Cs2F6PbSn [P4/mmm, tetragonal] by DFT-PBE (remark: doubtful: it includes the strain energy of another functional's geometry) → mixing energy relative to CsPbF3 and CsSnF3 in the Pm-3m structure 0.561 meV per atom